[PBE force theorem] orthorhombic CoMnF4 (No. 65), transition: Curie: θCW (magnetic force theorem) = -345 K, energy width of the spin-wave dispersion within the force-theorem approach = 75 meV, spin-wave stiffness D from the magnetic force theorem = 367 meV Å²
[r2SCAN+rVV10] monoclinic Rb3VCl5 (No. 11): largest site-resolved magnetic moment = 2.30 Bohr magnetons, magnetisation μ0M = 0.00 T, energy by which FM order is favored over the best competing order = -240 meV per magnetic atom
[GGA-PBE] Heusler YPd2Pb (Fm-3m): formation energy per atom = -0.7 eV/atom
[r²SCAN] cubic Rb2HgMnCl6 (No. 225): total magnetic moment per atom = 0.0 μ_B/atom